DFT results

Calculations on an O atom (bonded to 1 In and 3 Zn; 2.16 Å from the defect) at an O vacancy with one H 2.6 Å away (charge -1; as H on metal; the missing O was bonded to 3 In and 1 Zn; the metals nearest to the vacant site are In at 1.8 Å, Zn at 2.3 Å, In at 2.3 Å, In at 2.6 Å and Zn at 2.8 Å) in amorphous In-Ga-Zn-O (In:Ga:Zn = 2:1:3) with HSE06 on r²SCAN geometries (remark: such values missed their lab check; a learned potential made the glass; it may ionize in a larger cell; metals trap two of the electrons, and in HSE06 such forms are almost never as stable as charge +1) yield a ¹⁷O quadrupole coupling C_Q (eQV_zz/h) of 1.82 MHz.
With HSE06 on r²SCAN geometries, we obtain for an O atom (bonded to 1 In and 2 Ga; 2.69 Å from the defect) at an O vacancy holding one H (charge +1; as H on metal; the missing O was bonded to 2 In and 2 Ga; nearest metals Ga at 1.8 Å, Ga at 2.1 Å, In at 2.5 Å, In at 2.6 Å and In at 3.6 Å) in amorphous In-Ga-Zn oxide (In:Ga:Zn = 3:2:1) (remark: such values missed their lab check; a learned potential made the glass) a ¹⁷O quadrupole coupling C_Q (eQV_zz/h) of 4.44 MHz.
With LAK on r²SCAN geometries, we obtain for an O atom (bonded to 2 In and 2 Zn; 3.24 Å from the defect) at interstitial H (charge -1; as H on metal; nearest metals Zn at 1.6 Å, Zn at 2.2 Å, Zn at 2.7 Å, In at 2.8 Å and Zn at 3.0 Å) in amorphous indium-zinc oxide (2:1 In:Zn) (remark: such values missed their lab check; a learned potential made the glass; usually not the lowest form at this charge; includes a lasting rearrangement of the glass) a ¹⁷O quadrupole coupling C_Q (eQV_zz/h) of -2.66 MHz.
Calculations on an O atom (bonded to 3 Ga; 2.93 Å from the defect) at an O vacancy (charge +2; the missing O was bonded to 3 Ga; nearest metals Ga at 1.9 Å, Ga at 1.9 Å, Ga at 2.1 Å, Ga at 3.2 Å and Zn at 3.5 Å) in amorphous gallium-zinc oxide (2:1 Ga:Zn) with r2SCAN (remark: such values missed their lab check; a learned potential made the glass; includes a lasting rearrangement of the glass) yield a ¹⁷O quadrupole coupling C_Q (eQV_zz/h) of 5.99 MHz and a quadrupole asymmetry parameter η of 0.11.
Calculations on an O atom (bonded to 2 In and 2 Zn at 1.98 to 2.52 Å) in amorphous In-Ga-Zn-O (In:Ga:Zn = 5:1:6) (quenched sample no. 7, free of defects) with r²SCAN with semicore states (remark: such values missed their lab check; a learned potential made the glass) yield a ¹⁷O quadrupole coupling C_Q (eQV_zz/h) of 3.24 MHz.
With r2SCAN, we obtain for an O atom (bonded to 3 Ga; 3.39 Å from the defect) at interstitial H (charge -1; as a hydroxyl; nearest metals Ga at 2.4 Å, Ga at 2.6 Å, Ga at 2.8 Å, Ga at 2.8 Å and Ga at 2.9 Å) in a-Ga2O3 (remark: such values missed their lab check; a learned potential made the glass; metals trap two of the electrons) a ¹⁷O quadrupole coupling C_Q (eQV_zz/h) of 5.78 MHz and a quadrupole asymmetry parameter η of 0.61.
With LAK on r²SCAN geometries, we obtain for an O atom (bonded to 1 In and 2 Ga at 1.93 to 2.17 Å) in amorphous In-Ga-Zn oxide (In:Ga:Zn = 2:3:1) (defect-free, quenched sample 4) (remark: such values missed their lab check; a learned potential made the glass) a ¹⁷O quadrupole coupling C_Q (eQV_zz/h) of 1.75 MHz.
Calculations on an O atom (bonded to 1 In, 1 Ga and 1 Zn; 3.30 Å from the defect) at an O vacancy (charge +2; the missing O was bonded to 1 In, 1 Ga and 1 Zn; nearest metals Zn at 2.5 Å, In at 2.8 Å, Ga at 2.9 Å, Ga at 3.2 Å and Zn at 3.3 Å) in amorphous In-Ga-Zn-O (In:Ga:Zn = 1:2:1) with HSE06 on r²SCAN geometries (remark: such values missed their lab check; a learned potential made the glass) yield a ¹⁷O quadrupole coupling C_Q (eQV_zz/h) of 5.07 MHz.
Calculations on an O atom (bonded to 4 In; 3.33 Å from the defect) at an O vacancy holding two H (charge +2; as one H on metal and a hydroxyl; the missing O was bonded to 1 In and 2 Ga; nearest metals Ga at 2.0 Å, Ga at 2.1 Å, In at 2.4 Å, In at 3.0 Å and Ga at 3.7 Å) in amorphous indium-gallium oxide (2:1 In:Ga) with LAK on r²SCAN geometries (remark: such values missed their lab check; a learned potential made the glass) yield a ¹⁷O quadrupole coupling C_Q (eQV_zz/h) of -2.21 MHz.
With HSE06 on r²SCAN geometries, we obtain for an O atom (bonded to 2 Ga and 1 Zn; 3.74 Å from the defect) at interstitial H (charge -1; as a hydroxyl; nearest metals Zn at 2.2 Å, Ga at 2.6 Å, Ga at 2.7 Å, Ga at 2.8 Å and Ga at 2.9 Å) in amorphous gallium-zinc oxide (5:1 Ga:Zn) (remark: such values missed their lab check; a learned potential made the glass; metals trap two of the electrons; includes a lasting rearrangement of the glass) a ¹⁷O quadrupole coupling C_Q (eQV_zz/h) of -4.33 MHz.
With LAK on r²SCAN geometries, we obtain for an O atom (bonded to 1 In, 1 Ga and 2 Zn; 3.28 Å from the defect) at an O vacancy (charge 0; the missing O was bonded to 2 In and 2 Zn; nearest metals In at 1.6 Å, In at 1.8 Å, Zn at 2.3 Å, Zn at 2.5 Å and Zn at 3.2 Å) in amorphous In-Ga-Zn-O (In:Ga:Zn = 3:1:1) (remark: such values missed their lab check; a learned potential made the glass; includes a lasting rearrangement of the glass) a ¹⁷O quadrupole coupling C_Q (eQV_zz/h) of -2.02 MHz.
Calculations on an O atom (bonded to 3 In at 2.06 to 2.17 Å) in amorphous In2O3 (defect-free, quenched sample 6) with LAK on r²SCAN geometries (remark: such values missed their lab check; a learned potential made the glass) yield a ¹⁷O quadrupole coupling C_Q (eQV_zz/h) of 4.24 MHz.
Calculations on an O atom (bonded to 1 In and 2 Zn; 2.97 Å from the defect) at an O vacancy (charge 0; the missing O was bonded to 2 In and 1 Ga; nearest metals In at 1.3 Å, In at 1.9 Å, Ga at 2.6 Å, Zn at 3.1 Å and In at 3.9 Å) in amorphous In-Ga-Zn-O (In:Ga:Zn = 4:1:1) with LAK on r²SCAN geometries (remark: such values missed their lab check; a learned potential made the glass) yield a ¹⁷O quadrupole coupling C_Q (eQV_zz/h) of 4.38 MHz.
Calculations on an O atom (bonded to 2 In and 2 Ga; 3.79 Å from the defect) at an O vacancy with one H 3.0 Å away (charge -1; as H on metal; the missing O was bonded to 3 Ga; the metals nearest to the vacant site are Ga at 1.4 Å, Ga at 1.7 Å, Ga at 2.2 Å, Ga at 3.5 Å and Ga at 3.5 Å) in amorphous indium-gallium oxide (1:5 In:Ga) with HSE06 on r²SCAN geometries (remark: such values missed their lab check; a learned potential made the glass; metals trap two of the electrons, and in HSE06 such forms are almost never as stable as charge +1; includes a lasting rearrangement of the glass) yield a ¹⁷O quadrupole coupling C_Q (eQV_zz/h) of 3.08 MHz.
Calculations on an O atom (bonded to 3 In; 3.19 Å from the defect) at an O vacancy with one H 4.0 Å away (charge -1; as H on metal; the missing O was bonded to 2 In and 1 Ga; the metals nearest to the vacant site are Zn at 1.7 Å, In at 2.0 Å, In at 2.5 Å, Zn at 3.0 Å and Ga at 3.5 Å) in melt-quenched amorphous InGaZnO4 (quench rate 270 K/ps) with r2SCAN (remark: such values missed their lab check; a learned potential made the glass; it may ionize in a larger cell; metals trap two of the electrons, and in HSE06 such forms are almost never as stable as charge +1) yield a ¹⁷O quadrupole coupling C_Q (eQV_zz/h) of 3.74 MHz and a quadrupole asymmetry parameter η of 0.17.
Calculations on an O atom (bonded to 2 In and 2 Zn; 2.79 Å from the defect) at interstitial H (charge -1; as a hydroxyl; nearest metals Zn at 2.4 Å, Zn at 2.7 Å, Zn at 2.7 Å, In at 2.8 Å and In at 2.9 Å) in amorphous indium-zinc oxide (1:3 In:Zn) with r2SCAN (remark: such values missed their lab check; a learned potential made the glass; it may ionize in a larger cell; metals trap two of the electrons, and in HSE06 such forms are almost never as stable as charge +1; includes a lasting rearrangement of the glass; the sign means little, as η is near 1) yield a ¹⁷O quadrupole coupling C_Q (eQV_zz/h) of 2.19 MHz and a quadrupole asymmetry parameter η of 0.93.
With r2SCAN, we obtain for an O atom (bonded to 4 Zn; 3.11 Å from the defect) at an O vacancy with one H 3.4 Å away (charge -1; as H on metal; the missing O was bonded to 1 Ga and 2 Zn; the metals nearest to the vacant site are Zn at 1.6 Å, Zn at 1.7 Å, Zn at 2.1 Å, Zn at 2.2 Å and Zn at 3.3 Å) in amorphous In-Ga-Zn-O (In:Ga:Zn = 1:1:4) (remark: such values missed their lab check; a learned potential made the glass; it may ionize in a larger cell; metals trap two of the electrons, and in HSE06 such forms are almost never as stable as charge +1; includes a lasting rearrangement of the glass) a ¹⁷O quadrupole coupling C_Q (eQV_zz/h) of 3.31 MHz and a quadrupole asymmetry parameter η of 0.72.
With HSE06 on r²SCAN geometries, we obtain for an O atom (bonded to 3 In and 1 Zn; 3.86 Å from the defect) at interstitial H (charge +1; as a hydroxyl; nearest metals Zn at 2.5 Å, In at 2.6 Å, In at 2.6 Å, In at 3.0 Å and Zn at 3.2 Å) in amorphous indium-zinc oxide (5:1 In:Zn) (remark: such values missed their lab check; a learned potential made the glass) a ¹⁷O quadrupole coupling C_Q (eQV_zz/h) of -3.72 MHz.
Calculations on an O atom (bonded to 1 Ga and 2 Zn at 1.90 to 1.98 Å) in amorphous In-Ga-Zn-O (In:Ga:Zn = 1:4:1) (quenched sample no. 3, free of defects) with LAK on r²SCAN geometries (remark: such values missed their lab check; a learned potential made the glass) yield a ¹⁷O quadrupole coupling C_Q (eQV_zz/h) of 3.54 MHz.
Calculations on an O atom (bonded to 3 Ga and 1 Zn; to 3 Ga without the defect; 3.98 Å from the defect) at an O vacancy (charge +2; the missing O was bonded to 4 Zn; nearest metals Zn at 2.3 Å, Zn at 2.5 Å, Zn at 2.7 Å, Zn at 2.7 Å and Ga at 3.3 Å) in amorphous gallium-zinc oxide (1:1 Ga:Zn) with HSE06 on r²SCAN geometries (remark: such values missed their lab check; a learned potential made the glass) yield a ¹⁷O quadrupole coupling C_Q (eQV_zz/h) of 3.45 MHz.
With r2SCAN, we obtain for an O atom (bonded to 2 In and 1 Ga; 2.55 Å from the defect) at an O vacancy holding one H (charge +1; as H on metal; the missing O was bonded to 1 In, 1 Ga and 1 Zn; nearest metals Ga at 1.8 Å, Zn at 2.0 Å, In at 2.2 Å, In at 3.3 Å and In at 3.7 Å) in amorphous In-Ga-Zn-O (In:Ga:Zn = 10:1:1) (remark: such values missed their lab check; a learned potential made the glass; the structure isn't a minimum in HSE06) a ¹⁷O quadrupole coupling C_Q (eQV_zz/h) of 4.71 MHz and a quadrupole asymmetry parameter η of 0.47.
With r2SCAN, we obtain for an O atom (bonded to 2 In and 2 Ga; 3.39 Å from the defect) at an O vacancy with one H 3.5 Å away (charge -1; as H on metal; the missing O was bonded to 2 In and 1 Zn; the metals nearest to the vacant site are In at 1.6 Å, Zn at 1.7 Å, Zn at 1.8 Å, In at 3.6 Å and Zn at 4.0 Å) in amorphous In-Ga-Zn-O (In:Ga:Zn = 2:1:2) (remark: such values missed their lab check; a learned potential made the glass; metals trap two of the electrons, and in HSE06 such forms are almost never as stable as charge +1) a ¹⁷O quadrupole coupling C_Q (eQV_zz/h) of 1.70 MHz and a quadrupole asymmetry parameter η of 0.72.
Calculations on an O atom (bonded to 1 Ga and 3 Zn at 1.85 to 2.13 Å) in amorphous gallium-zinc oxide (1:2 Ga:Zn) (quenched sample no. 5, free of defects) with LAK on r²SCAN geometries (remark: such values missed their lab check; a learned potential made the glass; the sign means little, as η is near 1) yield a ¹⁷O quadrupole coupling C_Q (eQV_zz/h) of -2.65 MHz.
Calculations on an O atom (bonded to 3 Ga; 3.33 Å from the defect) at interstitial H (charge -1; as a hydroxyl; nearest metals Ga at 2.3 Å, Ga at 2.5 Å, In at 2.5 Å, In at 3.2 Å and In at 3.2 Å) in amorphous indium-gallium oxide (1:1 In:Ga) with LAK on r²SCAN geometries (remark: such values missed their lab check; a learned potential made the glass; metals trap two of the electrons, and in HSE06 such forms are almost never as stable as charge +1; includes a lasting rearrangement of the glass) yield a ¹⁷O quadrupole coupling C_Q (eQV_zz/h) of 6.40 MHz.
With HSE06 on r²SCAN geometries, we obtain for an O atom (neighbours Zn at 1.99 Å (which has 4 O), In at 2.08 Å (5 O), In at 2.14 Å (5 O); 2.47 Å from the defect) at an O vacancy holding one H (charge -1; as H on metal; the missing O was bonded to 2 In and 2 Zn; nearest metals In at 1.9 Å, Zn at 2.1 Å, Zn at 2.1 Å, In at 2.2 Å and Zn at 3.5 Å) in amorphous indium-zinc oxide (1:2 In:Zn) (remark: such values missed their lab check; a learned potential made the glass; it may ionize in a larger cell; metals trap two of the electrons, and in HSE06 such forms are almost never as stable as charge +1; the sign means little, as η is near 1) a ¹⁷O quadrupole coupling C_Q (eQV_zz/h) of -5.62 MHz and a quadrupole asymmetry parameter η of 0.92.
Calculations on an O atom (bonded to 2 In and 2 Zn; 3.20 Å from the defect) at an O vacancy holding one H (charge -1; as H on metal; the missing O was bonded to 2 In and 2 Zn; nearest metals Zn at 1.7 Å, Zn at 2.0 Å, In at 2.1 Å, In at 2.1 Å and In at 3.1 Å) in amorphous In-Ga-Zn oxide (In:Ga:Zn = 1:1:2) with HSE06 on r²SCAN geometries (remark: such values missed their lab check; a learned potential made the glass; it may ionize in a larger cell; metals trap two of the electrons, and in HSE06 such forms are almost never as stable as charge +1; the sign means little, as η is near 1) yield a ¹⁷O quadrupole coupling C_Q (eQV_zz/h) of 1.98 MHz.
Calculations on an O atom (neighbours Ga at 1.89 Å (which has 4 O), Zn at 1.94 Å (4 O), Zn at 2.05 Å (4 O), Zn at 2.16 Å (4 O); 2.61 Å from the defect) at interstitial H (charge -1; as H on metal; nearest metals Zn at 1.7 Å, Zn at 2.0 Å, Zn at 2.4 Å, Zn at 2.5 Å and Zn at 2.9 Å) in amorphous gallium-zinc oxide (1:5 Ga:Zn) with LAK on r²SCAN geometries (remark: such values missed their lab check; a learned potential made the glass; usually not the lowest form at this charge) yield a ¹⁷O quadrupole coupling C_Q (eQV_zz/h) of -3.67 MHz and a quadrupole asymmetry parameter η of 0.77.
With LAK on r²SCAN geometries, we obtain for an O atom (bonded to 3 In at 2.07 to 2.14 Å) in amorphous indium-zinc oxide (1:1 In:Zn) (quenched sample no. 6, free of defects) (remark: such values missed their lab check; a learned potential made the glass) a ¹⁷O quadrupole coupling C_Q (eQV_zz/h) of 4.59 MHz.